DFT results

* Al(CH3)Cl2 adsorbed on Al-terminated γ-TiAl(110): r²SCAN+rVV10//rev-vdW-DF2 (remark: the same calculation in rev-vdW-DF2 missed its lab check on binding energies; the slab's lower magnetic state isn't used) ΔG_ads (harmonic approximation, 200 °C, 10 Pa) -0.55 eV, ΔG_ads (harmonic approximation, 300 °C, 10 Pa) -0.29 eV, ΔG_ads (harmonic approximation, 400 °C, 10 Pa) -0.03 eV